formula	space group	case	functional	work function Φ [eV]
HoCu4Ag(1 0 0)	F-43m	top layer half a layer of Cu, then Ag	r²SCAN	4.16
VRh	P4/mmm	(001) surface, ending in V over Rh	r²SCAN	4.72
Hf3Cu4Si2(10-10)	P-62m	top layer Cu, then Si	r²SCAN	4.48
SrNi2Si(0 1 1)	Pmmn	top layer Sr, then Ni	r²SCAN	3.01
L10 FePt(0 0 1)	P4/mmm	top layer Pt, then Fe	r²SCAN	5.11
LaAg2Si2(1 0 1)	I4/mmm	top layer Ag, then Si	r²SCAN	4.57
HgIn4Te2Se(1 0 -1)	P2/m	top layer half a layer of In, then In and TeSe	r2SCAN+rVV10	4.29
Ni2P	P-62m	(11-21) surface, ending in NiP over Ni	r²SCAN	4.99
CeRuB2(0 0 1)	Pnma	top layer 2 B, then 2 B	r²SCAN	4.45
La2Au(1 0 0)	Pnma	top layer 2 La, then La	r²SCAN	2.54
Ru3Sn7(1 1 0)	Im-3m	top layer Sn, then Ru	r²SCAN	4.15
Ti4Ir2O	Fd-3m	(111) surface, ending in Ti3O over Ir	r²SCAN	2.94